First-principles data

Pb2Zn2SeTe3 in Pmmm, cell parameters taken from Pb2Sn2SeTe3; PBEsol; density of states N(E) averaged over approximately EF ± 0.2 eV 0.335 states/eV per atom
PdCoOS in R3m; PBEsol+U (remark: doubtful); density of states N(E) averaged over approximately EF ± 0.2 eV 0.249 states/eV per atom
CoPd in R-3m; PBE; density of states N(E) averaged over approximately EF ± 0.2 eV 1.176 states/eV per atom; average vF 3.349 10⁵ m/s; spin polarisation near the Fermi level -75.96 %; largest atomic spin magnetic moment 1.934 μB; vs lab value: CoPd (phase not stated): ordered moment 2 μB (for Co, neutron diffraction)
Hg2Si2S3Te3 in C2/m; r2SCAN+rVV10 (remark: doubtful); density of states N(E) averaged over approximately EF ± 0.2 eV 0.304 states/eV per atom
Cu6AlGa in Pmm2; PW91; density of states N(E) averaged over approximately EF ± 0.2 eV 0.322 states/eV per atom
HfTiN2 in P-6m2; optB88-vdW; density of states N(E) averaged over approximately EF ± 0.2 eV 0.278 states/eV per atom
TiMo in Cmmm; PBE; density of states N(E) averaged over approximately EF ± 0.2 eV 1.222 states/eV per atom; average vF 4.381 10⁵ m/s
V2N (divanadium nitride) in P-3m1; PBEsol; density of states N(E) averaged over approximately EF ± 0.2 eV 0.546 states/eV per atom; average vF 4.063 10⁵ m/s
Ni4BC in I422; TPSS; density of states N(E) averaged over approximately EF ± 0.2 eV 0.534 states/eV per atom
ZnHfH6 in R-3m, at 20 GPa; PBEsol; density of states N(E) averaged over approximately EF ± 0.2 eV 0.085 states/eV per atom
NbSTe in P-6m2, on the lattice of ReSTe; PBEsol; density of states N(E) averaged over approximately EF ± 0.2 eV 1.127 states/eV per atom
TiTa2NbRu4 in Cmmm; PBE; density of states N(E) averaged over approximately EF ± 0.2 eV 0.921 states/eV per atom
Ca2AgSn in Amm2; revPBE (remark: doubtful: the k-mesh, or the interpolation on it, may be too coarse); density of states N(E) averaged over approximately EF ± 0.2 eV 0.538 states/eV per atom; average vF 4.310 10⁵ m/s
CrZrCN in R3m; r2SCAN+rVV10 (remark: not the ground state); density of states N(E) averaged over approximately EF ± 0.2 eV 0.248 states/eV per atom; average vF 4.078 10⁵ m/s; spin polarisation near the Fermi level 52.67 %; largest atomic spin magnetic moment 2.764 μB
Ni2Ge (dinickel germanide) in P6_3/mmc; LAK; density of states N(E) averaged over approximately EF ± 0.2 eV 0.592 states/eV per atom
Ag3Cu3Sn2 in Pmm2; PBE; density of states N(E) averaged over approximately EF ± 0.2 eV 0.283 states/eV per atom
HfZr4C2O3 in R-3m, cell parameters taken from HfZr4C2N3; PBE; density of states N(E) averaged over approximately EF ± 0.2 eV 0.395 states/eV per atom
fcc ruthenium; PBEsol; density of states N(E) averaged over approximately EF ± 0.2 eV 1.052 states/eV per atom; average vF 6.968 10⁵ m/s; GH 210.0 GPa; polycrystalline Young's modulus (Hill) 523.4 GPa; elastic constant C11 529.1 GPa; elastic constant C12 251.6 GPa; vs lab value: Ru (hcp, P63/mmc): shear modulus 173 GPa, Young's modulus 432 GPa
SnSb (tin antimonide) in P4/mmm; PBEsol; density of states N(E) averaged over approximately EF ± 0.2 eV 0.570 states/eV per atom
BaYAs in I4/mmm, (110) in-plane biaxial strain of -1%; PBEsol; density of states N(E) averaged over approximately EF ± 0.2 eV 1.027 states/eV per atom
hcp platinum in P6_3/mmc; TPSS; density of states N(E) averaged over approximately EF ± 0.2 eV 1.749 states/eV per atom; average vF 3.996 10⁵ m/s
HfZrTi2Si4 in Pm, (001) in-plane biaxial strain of -1%; PBEsol; density of states N(E) averaged over approximately EF ± 0.2 eV 0.303 states/eV per atom
SbBP2 in P3m1; PBE+D3; density of states N(E) averaged over approximately EF ± 0.2 eV 0.341 states/eV per atom; average vF 4.377 10⁵ m/s
TaSiC2 in P63mc, on the lattice of TiSiC2; PBE; density of states N(E) averaged over approximately EF ± 0.2 eV 0.312 states/eV per atom